Calculated properties

At the r²SCAN+rVV10 level, the band of the antisymmetric C-H stretch of CH3 bonded to N (the higher in wavenumber of 2 such; 10 modes per cell) at the reacting site after the step Al-O-H* + Hf(NMe2)4 → Al-O-Hf(NMe2)3* + HNMe2 (earlier: AlMe3 monomer binds at O-H and loses Me as CH4, then H2O replaces the grafted group's Me with OH, releasing CH4 (twice)) on hydroxylated α-cristobalite SiO2(101) (single silanols, 4.9 OH/nm²) (supercell cross-section 1.6 nm²) (remark: such values missed their lab check in r2SCAN+rVV10; the product may have lower forms) shows a harmonic vibrational frequency (intensity-weighted average) of 3019 cm-1, a Morse estimate of the anharmonic vibrational wave number of 2889 cm-1 and an ω_harm (D in place of H) of 2235 cm-1.
At the r²SCAN+rVV10 level, a gain peak (mostly the antisymmetric N-H stretch of hydrogen-bonded NH2 bonded to Si) in the infrared difference spectrum (after less before, reacting groups only, field normal to the surface, 20 cm-1 line width) of the step N-H* + Si(nPr)(OMe)3 → N-Si(nPr)(OMe)2* + MeOH on β-Si3N4(0001) with 6.0 NH2 and 6.0 NH per nm² (1.5 nm² cell) (remark: such values missed their lab check in r2SCAN+rVV10; the product may have lower forms) shows an ω_harm of 3584 cm-1.